Relaxed structures from a DFT study of interstitial N at the perfect basal screw dislocation in GaN (P63mc)

They can include metastable forms and reference structures, such as a clean host or a free molecule. Learned potentials proposed many of the starting structures, and made any amorphous part.

The defect in the dipole's cell (Ga288N289, net moment 1 μB), relaxed in r2SCAN:
577
Lattice="16.6421 -15.5336 1.5917 16.5744 15.5336 -1.592 0 0 12.7345" pbc="T T T"
N 23.27 7.452 -0.743
Ga 10.368 8.076 -0.608
N 12.21 7.448 -0.467
Ga 21.432 8.098 -0.549
N 21.437 10.049 -0.516
Ga 12.21 10.668 -0.474
N 21.432 4.875 -0.44
Ga 12.222 5.499 -0.413
N 17.738 7.463 -0.424
Ga 15.897 8.095 -0.404
N 15.899 10.044 -0.402
Ga 17.738 10.683 -0.407
Ga 21.403 2.92 -0.253
N 15.903 4.869 -0.317
Ga 17.738 5.514 -0.336
N 17.733 12.633 -0.33
Ga 15.893 13.268 -0.299
N 12.206 2.265 -0.181
N 17.703 2.275 -0.125
Ga 15.879 2.919 -0.139
Ga 17.75 0.33 0.145
N 15.923 -0.316 0.152
Ga 12.243 0.322 0.182
N 3.86 2.275 0.205
Ga 29.748 2.917 0.159
Ga 15.929 -2.265 0.313
N 21.454 -0.316 0.272
N 26.006 2.259 0.284
N 12.248 -2.91 0.386
N 17.766 -2.902 0.358
N 10.431 -0.317 0.372
Ga 10.415 -2.26 0.52
Ga 21.466 -2.271 0.478
Ga 23.259 0.361 0.475
N 10.407 -5.487 0.626
Ga 7.611 2.904 0.566
N 7.615 4.851 0.621
Ga 26.06 5.516 0.564
Ga 23.311 -4.859 0.713
N 23.298 -2.906 0.733
Ga 24.207 8.109 0.825
Ga 6.701 -4.84 0.906
N 6.69 -2.887 0.946
Ga 24.218 2.939 0.926
N 24.229 4.886 0.886
N 27.015 -5.508 0.971
Ga 9.446 5.487 0.975
N 9.433 7.439 0.969
Ga 27.017 -2.272 1.094
N 20.499 7.469 1.057
Ga 13.134 8.089 1.131
N 13.137 10.038 1.122
Ga 20.502 10.688 1.093
N 28.852 -2.917 1.215
Ga 4.853 -2.266 1.161
N 27.029 -0.323 1.239
N 9.394 2.25 1.247
N 13.147 4.862 1.203
Ga 20.496 5.52 1.154
N 14.975 7.457 1.189
Ga 18.659 8.101 1.16
N 18.663 10.051 1.176
Ga 14.974 10.679 1.192
Ga 6.644 0.353 1.31
N 18.661 4.879 1.259
Ga 14.981 5.508 1.263
N 14.972 12.628 1.278
Ga 18.655 13.272 1.269
N 4.837 -0.316 1.383
Ga 28.846 0.32 1.41
N 20.451 2.279 1.372
Ga 13.132 2.915 1.404
Ga 18.637 2.927 1.434
N 32.534 -0.316 1.451
Ga 1.147 0.33 1.474
N 14.961 2.274 1.467
N 15.004 -13.261 1.705
Ga 18.681 -12.61 1.743
Ga 14.999 0.327 1.724
N 28.824 2.269 1.737
N 13.175 -0.317 1.791
N 18.691 -0.311 1.762
Ga 20.516 0.351 1.808
Ga 4.794 2.926 1.838
N 13.184 -10.668 1.948
N 18.699 -10.661 1.907
Ga 15.019 -10.026 1.901
N 15.009 -2.904 1.918
Ga 18.697 -2.261 1.94
Ga 27.003 2.927 1.865
Ga 20.535 -10.021 2.003
N 15.011 -8.076 1.984
Ga 13.173 -7.437 2.037
Ga 18.698 -7.435 2.015
N 18.702 -5.484 2.015
Ga 15.012 -4.852 1.993
Ga 13.172 -2.265 1.953
Ga 9.447 0.323 1.956
N 6.588 2.243 2.026
N 20.535 -8.073 2.112
N 13.174 -5.489 2.06
Ga 20.543 -4.846 2.108
N 20.536 -2.891 2.071
N 27.009 4.874 2.108
N 9.47 -8.067 2.192
Ga 9.476 -4.84 2.23
N 9.466 -2.892 2.151
N 24.276 -0.296 2.205
Ga 6.664 5.487 2.203
Ga 24.238 -7.452 2.329
N 24.245 -5.498 2.319
Ga 24.247 -2.24 2.334
N 23.266 7.491 2.433
N 7.638 -5.474 2.474
Ga 26.082 -4.859 2.548
Ga 7.641 -2.249 2.529
N 23.197 2.263 2.546
Ga 23.268 5.548 2.477
N 26.074 -2.91 2.647
N 10.39 4.85 2.605
Ga 10.367 8.082 2.574
Ga 21.427 8.112 2.632
N 7.689 -0.308 2.749
N 21.436 4.901 2.74
N 12.208 7.451 2.716
N 21.434 10.061 2.668
Ga 12.208 10.673 2.709
N 3.919 -2.895 2.752
Ga 29.775 -2.27 2.831
Ga 26.054 0.34 2.831
Ga 10.378 2.908 2.839
Ga 12.221 5.501 2.772
Ga 17.738 5.515 2.847
N 17.737 7.465 2.76
Ga 15.897 8.097 2.781
N 15.898 10.046 2.782
Ga 17.736 10.686 2.778
Ga 21.419 2.943 2.895
N 15.904 4.87 2.866
N 17.731 12.636 2.854
Ga 15.891 13.27 2.885
N 2.074 -0.312 3.041
N 29.779 -0.32 2.988
Ga 3.899 0.342 3.025
N 12.204 2.266 3.005
N 17.716 2.279 3.048
Ga 15.889 2.92 3.041
Ga 31.606 0.325 3.059
N 17.76 -13.258 3.311
Ga 15.931 -12.615 3.311
N 15.932 -0.313 3.333
Ga 17.762 0.335 3.324
Ga 29.761 2.92 3.336
Ga 12.242 0.322 3.367
N 3.858 2.276 3.389
N 26.029 2.286 3.438
N 15.941 -10.665 3.48
Ga 17.776 -10.022 3.503
N 17.771 -2.898 3.536
Ga 15.933 -2.262 3.494
N 21.476 -0.29 3.457
N 21.464 -10.658 3.595
Ga 12.265 -10.019 3.561
N 12.247 -8.069 3.634
N 17.773 -8.073 3.597
Ga 15.935 -7.437 3.577
N 15.936 -5.487 3.586
Ga 17.775 -4.849 3.597
N 12.249 -2.906 3.57
N 10.43 -0.316 3.557
Ga 21.468 -7.44 3.719
N 21.477 -5.487 3.71
Ga 12.25 -4.851 3.657
Ga 10.415 -2.258 3.704
Ga 21.48 -2.246 3.661
Ga 23.269 0.444 3.689
Ga 7.61 2.904 3.749
Ga 26.082 5.549 3.733
Ga 10.411 -7.421 3.766
N 10.409 -5.475 3.808
N 7.614 4.851 3.803
N 23.303 -8.094 3.895
Ga 23.315 -4.841 3.89
N 23.309 -2.884 3.909
Ga 24.239 3.03 3.932
N 24.252 4.962 4.024
Ga 24.211 8.116 4.008
Ga 6.701 -4.834 4.091
N 6.69 -2.881 4.13
N 9.433 7.437 4.149
N 27.013 -5.501 4.15
Ga 9.445 5.487 4.157
N 20.499 7.478 4.241
Ga 4.852 -2.265 4.345
Ga 27.013 -2.264 4.273
Ga 20.498 5.529 4.333
Ga 13.135 8.089 4.315
Ga 18.659 8.103 4.344
N 13.137 10.038 4.304
Ga 20.502 10.69 4.279
N 28.849 -2.912 4.398
N 27.022 -0.313 4.413
N 9.392 2.251 4.431
N 13.15 4.861 4.386
N 18.665 4.881 4.441
Ga 14.984 5.507 4.447
N 14.976 7.457 4.374
N 18.662 10.053 4.36
Ga 14.973 10.68 4.376
Ga 6.644 0.353 4.495
N 20.456 2.28 4.536
N 14.969 12.63 4.462
Ga 18.655 13.272 4.454
N 4.836 -0.315 4.567
N 32.529 -0.314 4.637
Ga 28.844 0.322 4.591
N 14.969 2.275 4.65
Ga 13.137 2.915 4.586
Ga 18.648 2.928 4.61
Ga 1.143 0.331 4.659
N 15.013 -13.26 4.886
Ga 18.678 -12.611 4.928
N 18.699 -0.312 4.944
Ga 15.003 0.327 4.904
N 28.842 2.269 4.911
N 13.178 -0.316 4.973
Ga 20.527 0.352 4.991
Ga 4.793 2.926 5.022
Ga 27.031 2.93 5.014
N 13.188 -10.664 5.13
N 18.697 -10.661 5.09
Ga 15.022 -10.024 5.085
N 15.011 -2.903 5.099
Ga 13.174 -2.264 5.136
Ga 18.701 -2.263 5.119
Ga 9.446 0.323 5.141
Ga 20.534 -10.022 5.185
N 15.013 -8.075 5.166
Ga 13.175 -7.435 5.221
Ga 18.696 -7.437 5.198
N 13.175 -5.487 5.244
N 18.7 -5.487 5.197
Ga 15.013 -4.852 5.176
N 20.536 -2.902 5.239
N 6.588 2.243 5.21
N 20.534 -8.075 5.291
Ga 20.542 -4.853 5.283
N 9.466 -2.89 5.335
N 27.009 4.878 5.284
N 9.481 -8.041 5.372
Ga 9.477 -4.838 5.415
N 24.273 -0.288 5.446
Ga 6.664 5.485 5.385
Ga 24.238 -7.454 5.508
N 24.246 -5.501 5.495
Ga 24.249 -2.244 5.524
N 23.238 2.383 5.457
Ga 23.274 5.545 5.641
N 23.27 7.489 5.616
N 7.639 -5.468 5.659
Ga 26.082 -4.859 5.731
Ga 7.64 -2.249 5.714
N 26.076 -2.91 5.83
N 10.391 4.85 5.788
Ga 10.368 8.074 5.754
Ga 21.429 8.107 5.818
N 3.919 -2.893 5.937
N 7.688 -0.308 5.934
N 21.441 4.912 5.92
N 12.21 7.448 5.899
N 17.74 7.463 5.946
N 21.434 10.057 5.853
Ga 12.209 10.67 5.892
Ga 29.771 -2.268 6.015
Ga 26.061 0.326 6.016
Ga 10.379 2.907 6.021
Ga 21.483 2.952 6.014
Ga 12.223 5.499 5.955
Ga 17.745 5.513 6.031
Ga 15.899 8.095 5.965
N 15.899 10.045 5.965
Ga 17.737 10.685 5.962
N 17.731 12.635 6.038
N 15.91 4.868 6.051
Ga 15.891 13.269 6.068
N 2.073 -0.312 6.225
N 29.768 -0.317 6.176
Ga 3.899 0.341 6.209
Ga 31.598 0.325 6.246
N 12.206 2.265 6.187
N 17.728 2.275 6.229
Ga 15.897 2.918 6.224
N 17.756 -13.257 6.498
Ga 15.924 -12.617 6.5
N 15.932 -0.315 6.514
Ga 12.243 0.322 6.55
Ga 17.761 0.329 6.501
Ga 29.738 2.914 6.535
N 21.464 -0.338 6.642
N 3.858 2.276 6.573
N 26.108 2.264 6.587
N 15.938 -10.667 6.666
Ga 12.267 -10.019 6.745
Ga 17.774 -10.025 6.688
N 17.77 -2.902 6.715
Ga 15.933 -2.265 6.676
N 10.431 -0.317 6.741
N 21.463 -10.658 6.779
N 12.25 -8.069 6.819
N 17.771 -8.076 6.779
Ga 15.933 -7.439 6.762
N 15.935 -5.489 6.77
Ga 12.251 -4.851 6.843
Ga 17.774 -4.853 6.779
N 12.25 -2.906 6.753
Ga 21.465 -2.287 6.84
Ga 24.362 3.032 6.833
Ga 21.466 -7.451 6.9
N 21.47 -5.501 6.89
Ga 10.415 -2.26 6.889
Ga 7.61 2.903 6.932
Ga 26.088 5.538 6.92
Ga 10.414 -7.419 6.954
N 10.41 -5.473 6.995
Ga 23.284 0.267 7.001
N 7.614 4.851 6.987
N 23.303 -8.097 7.076
Ga 23.31 -4.867 7.068
N 23.302 -2.918 7.088
N 24.252 4.919 7.195
Ga 24.207 8.093 7.199
N 27.016 -5.511 7.328
Ga 6.701 -4.84 7.279
N 6.69 -2.886 7.316
Ga 9.446 5.484 7.341
N 9.435 7.435 7.334
N 20.505 7.462 7.429
Ga 4.853 -2.267 7.53
Ga 27.011 -2.271 7.463
Ga 20.511 5.509 7.517
Ga 13.136 8.086 7.497
Ga 18.665 8.097 7.53
N 13.137 10.035 7.487
N 18.665 10.048 7.544
Ga 20.504 10.684 7.464
N 28.849 -2.914 7.582
N 27.012 -0.32 7.614
N 9.393 2.25 7.614
N 13.151 4.859 7.569
N 18.675 4.871 7.626
Ga 14.985 5.505 7.629
N 14.977 7.455 7.556
Ga 14.974 10.677 7.56
N 14.971 12.627 7.646
Ga 18.656 13.27 7.637
Ga 6.644 0.352 7.678
N 20.507 2.266 7.723
N 4.837 -0.316 7.751
N 32.529 -0.315 7.819
Ga 1.143 0.33 7.842
Ga 28.831 0.321 7.784
N 14.971 2.272 7.829
Ga 13.138 2.913 7.768
Ga 18.668 2.917 7.782
N 14.998 -13.26 8.077
Ga 18.677 -12.612 8.113
N 18.685 -0.319 8.126
Ga 15.003 0.325 8.087
N 23.4 1.942 8.071
N 28.799 2.268 8.117
N 13.178 -0.318 8.157
Ga 20.513 0.319 8.163
Ga 4.794 2.925 8.206
N 13.179 -10.67 8.32
N 18.696 -10.662 8.275
Ga 15.015 -10.029 8.271
N 15.011 -2.905 8.283
Ga 13.174 -2.265 8.32
Ga 18.693 -2.273 8.302
Ga 9.446 0.322 8.324
Ga 26.96 2.905 8.255
Ga 20.534 -10.025 8.37
N 15.011 -8.078 8.352
Ga 13.173 -7.44 8.409
Ga 18.693 -7.444 8.381
N 13.174 -5.491 8.43
N 18.692 -5.497 8.38
Ga 15.012 -4.854 8.361
N 20.521 -2.931 8.419
N 6.589 2.242 8.393
N 20.533 -8.078 8.476
Ga 20.535 -4.877 8.465
N 9.465 -2.896 8.521
N 26.989 4.854 8.484
N 9.482 -8.055 8.556
Ga 9.475 -4.846 8.603
Ga 6.664 5.484 8.57
Ga 24.237 -7.461 8.692
N 24.245 -5.508 8.683
Ga 24.262 -2.354 8.717
N 24.303 -0.448 8.664
N 7.637 -5.485 8.847
Ga 23.291 5.458 8.847
N 23.275 7.423 8.806
Ga 26.093 -4.89 8.917
Ga 7.641 -2.251 8.898
Ga 10.37 8.068 8.943
N 26.098 -2.952 9.02
N 10.391 4.849 8.972
Ga 21.44 8.089 9.001
N 21.44 10.043 9.035
N 3.92 -2.898 9.122
N 7.688 -0.309 9.117
N 21.445 4.846 9.113
Ga 12.224 5.496 9.138
N 12.212 7.445 9.083
N 17.74 7.458 9.127
Ga 15.899 8.093 9.147
N 15.9 10.043 9.149
Ga 12.212 10.664 9.077
Ga 17.738 10.682 9.145
Ga 29.773 -2.272 9.198
Ga 26.036 0.287 9.231
Ga 10.38 2.906 9.204
N 15.908 4.866 9.233
Ga 17.744 5.507 9.211
N 17.732 12.633 9.221
Ga 21.279 2.92 9.348
Ga 15.893 13.268 9.251
N 2.074 -0.314 9.408
N 29.773 -0.322 9.357
Ga 3.899 0.341 9.392
Ga 31.601 0.323 9.428
N 23.043 2.007 9.377
N 12.206 2.265 9.369
N 17.731 2.274 9.407
Ga 15.897 2.916 9.402
N 17.754 -13.258 9.682
Ga 15.923 -12.618 9.683
N 15.928 -0.316 9.699
Ga 12.243 0.321 9.733
Ga 17.757 0.327 9.687
Ga 29.738 2.913 9.713
N 21.405 -0.398 9.835
N 25.973 2.241 9.848
N 3.859 2.275 9.756
N 15.936 -10.668 9.85
Ga 12.253 -10.033 9.936
Ga 17.773 -10.027 9.873
Ga 15.932 -7.441 9.946
N 12.249 -2.91 9.937
N 17.769 -2.906 9.902
Ga 15.931 -2.266 9.861
N 10.431 -0.319 9.924
N 21.463 -10.659 9.964
N 12.243 -8.08 10.004
N 17.77 -8.078 9.966
N 15.933 -5.491 9.955
Ga 12.248 -4.856 10.027
Ga 17.773 -4.857 9.964
Ga 21.436 -2.331 10.026
Ga 21.463 -7.454 10.087
Ga 10.406 -7.435 10.145
N 21.462 -5.504 10.081
Ga 10.415 -2.262 10.072
Ga 23.234 0.133 10.132
Ga 7.611 2.903 10.116
Ga 26.055 5.494 10.116
N 10.408 -5.486 10.182
N 7.615 4.851 10.172
N 23.302 -8.097 10.263
Ga 23.306 -4.886 10.264
N 23.285 -2.94 10.289
N 24.22 4.835 10.444
Ga 24.203 8.086 10.379
N 27.019 -5.519 10.523
Ga 6.702 -4.842 10.461
N 6.69 -2.889 10.499
Ga 9.446 5.483 10.526
N 9.434 7.433 10.521
Ga 27.019 -2.285 10.647
Ga 24.233 2.898 10.588
N 20.504 7.459 10.608
Ga 20.505 10.681 10.644
Ga 4.854 -2.267 10.713
Ga 20.504 5.515 10.71
N 14.977 7.454 10.74
Ga 13.136 8.085 10.682
Ga 18.662 8.096 10.71
N 13.139 10.034 10.674
N 18.665 10.046 10.726
Ga 14.975 10.677 10.743
N 28.855 -2.921 10.768
N 27.029 -0.335 10.803
N 9.394 2.25 10.797
N 13.149 4.86 10.753
N 18.666 4.873 10.811
Ga 14.984 5.504 10.812
N 14.973 12.626 10.829
Ga 18.657 13.269 10.82
N 4.838 -0.317 10.934
Ga 6.644 0.353 10.861
N 32.532 -0.316 11.001
Ga 1.145 0.329 11.025
Ga 28.843 0.314 10.965
N 14.97 2.273 11.011
N 20.419 2.254 10.965
Ga 13.137 2.913 10.951
Ga 18.611 2.923 11
N 14.998 -13.262 11.259
Ga 18.678 -12.612 11.296
N 13.177 -0.318 11.34
N 18.668 -0.323 11.318
Ga 15.002 0.325 11.272
N 28.809 2.263 11.294
Ga 20.491 0.316 11.358
Ga 4.795 2.926 11.389
Ga 26.987 2.908 11.434
N 13.179 -10.672 11.504
N 18.697 -10.662 11.459
Ga 15.014 -10.029 11.454
N 15.009 -8.079 11.536
Ga 15.011 -4.855 11.544
N 15.01 -2.905 11.467
Ga 13.173 -2.266 11.504
Ga 18.685 -2.272 11.493
Ga 9.447 0.323 11.507
Ga 20.534 -10.024 11.555
Ga 13.171 -7.442 11.59
Ga 18.693 -7.442 11.567
N 13.173 -5.494 11.613
N 18.693 -5.493 11.567
N 20.518 -2.92 11.63
N 6.589 2.242 11.577
N 9.467 -8.086 11.743
N 20.533 -8.077 11.665
Ga 20.534 -4.869 11.662
N 9.464 -2.898 11.704
N 26.996 4.856 11.669
Ga 9.473 -4.847 11.784
N 24.281 -0.369 11.771
Ga 6.664 5.486 11.755
Ga 24.239 -7.462 11.881
N 24.246 -5.509 11.874
Ga 24.251 -2.309 11.894
N 7.636 -5.492 12.026
Ga 26.087 -4.879 12.101
Ga 7.641 -2.25 12.081
Ga 23.267 5.501 12.052
N 26.082 -2.931 12.201
N 23.191 2.223 12.239
N 10.391 4.849 12.157
N 3.921 -2.9 12.303
N 7.689 -0.309 12.3
Ga 29.776 -2.272 12.383
Ga 26.058 0.314 12.397
Ga 10.38 2.907 12.389
N 29.78 -0.322 12.541
N 2.076 -0.314 12.591
Ga 3.9 0.341 12.575
Ga 31.606 0.324 12.611
N 17.756 -13.258 12.864
Ga 15.926 -12.617 12.864
N 15.939 -10.667 13.032
N 21.465 -10.658 13.148
Ga 12.254 -10.027 13.117
Ga 17.774 -10.024 13.056
Ga 15.933 -7.439 13.129
N 15.934 -5.49 13.139
N 12.242 -8.077 13.187
N 17.772 -8.075 13.151
Ga 12.247 -4.856 13.208
Ga 17.773 -4.852 13.151
Ga 10.402 -7.438 13.322
Ga 21.467 -7.446 13.273
N 21.471 -5.494 13.268
N 23.303 -8.096 13.449
